Computed values

tetragonal Co1 Fe1 Mn2 in I4/mmm; DFT-PBEsol (remark: doubtful); E_f -0.02 eV atom⁻¹
CaAg4P2 in Cmmm; MS-PBEl (remark: doubtful: it includes the strain energy of another functional's geometry); E_f -0.29 eV atom⁻¹
triclinic ordered AuN2Te0.5Se0.5 in P1; DFT (LDA) (remark: doubtful: it includes the strain energy of another functional's geometry); E_f 0.04 eV atom⁻¹
tetragonal Al1 Mo1 V2 in P4_2/mmc; optB88-vdW (remark: doubtful: it includes the strain energy of another functional's geometry); E_f -0.16 eV atom⁻¹
rhombohedral Na1 S2 Zr1 in R-3m; r²SCAN+SOC; E_f -1.77 eV atom⁻¹
CsRbOsO4 in I-4; DFT-PBEsol; E_f -1.37 eV atom⁻¹
tetragonal Au1 Ge2 Zr1 in P4/nmm; SOGGA (remark: doubtful: it includes the strain energy of another functional's geometry); E_f -0.56 eV atom⁻¹
Ga2TeSe in C2/m, sheet, 1 layer; r²SCAN+D3(BJ); E_f -0.48 eV atom⁻¹
triclinic As1 Cu1 O2 in P-1, free-standing 2D crystal, 1 monolayer; MACE-MPA-0+D3(BJ) (machine-learned potential); E_f -0.74 eV atom⁻¹
monoclinic Hf2 S8 Sn1 V1 in P2/m; HSE06+D3(BJ) (remark: doubtful: it includes the strain energy of another functional's geometry); E_f -1.32 eV atom⁻¹
orthorhombic Ba2 Ca1 Ge2 Mg1 in Pmc2_1; DFT-HSE06; E_f -0.59 eV atom⁻¹
hexagonal Co3 Ge2 Ru3 Si1 in P-62m; optPBE-vdW; E_f -0.07 eV atom⁻¹
Zr2Sn2FeCo in P4212; PET-OMat-S (machine-learned potential); E_f -0.37 eV atom⁻¹
ZrTa2Nb3 in P4/mmm; r²SCAN+SOC (remark: doubtful: it includes the strain energy of another functional's geometry); E_f 0.05 eV atom⁻¹
orthorhombic Ag1 Bi4 Li3 O8 Se4 Zr2 in C222; DFT-PBEsol; E_f -1.65 eV atom⁻¹
hexagonal In1 Ti2 in P6_3/mmc; SevenNet-0 (machine-learned potential); E_f -0.17 eV atom⁻¹
trigonal Hg1 Po1 in P3_121; PET-MAD-S 1.6 (machine-learned potential); E_f -0.03 eV atom⁻¹
Be2HgZnSeTe3 in Pmm2; PET-MAD-S 1.6 (machine-learned potential); E_f -0.47 eV atom⁻¹
BiFeO3 in R-3c; DFT-r2SCAN; E_f -1.38 eV atom⁻¹
KNa2YBr6 in R3; SCAN (remark: doubtful: it includes the strain energy of another functional's geometry); E_f -2.09 eV atom⁻¹
MgHgI2 in R-3m; DFT-HSE06; E_f -0.94 eV atom⁻¹
cubic O7 V2 Zr1 in Pa-3; DFT-HSE06 (remark: doubtful: it includes the strain energy of another functional's geometry); E_f -2.81 eV atom⁻¹
trigonal Te6 Ti2 Zr1 in P-31m; vdW-DF3-opt2; E_f -0.77 eV atom⁻¹
hexagonal Ge3 La2 Zn6 in P-62m; BEEF-vdW (remark: doubtful: it includes the strain energy of another functional's geometry); E_f -0.43 eV atom⁻¹